DFT results

## rhombohedral aluminum carbide in R-3m, +1% equibiaxial strain in (0001)
WC results
computed bandgap: 1.29 eV
experiment: unstrained Al4C3 (R-3m): band gap 3.0 eV (approximate value)

## LiZn3 in P6_3/mmc
PBE results
computed bandgap: 0.00 eV

## LiPN2 in I-42d, external pressure of 5 GPa
PBEsol results
computed bandgap: 3.59 eV

## NbMo2Al in P4/mmm
PBEsol results
computed bandgap: 0.00 eV